First-principles data

[PBEsol] CrB-type ZrPt (0 0 1) surface, film thickness 6.4 Å: surface energy = 2.14 J m-2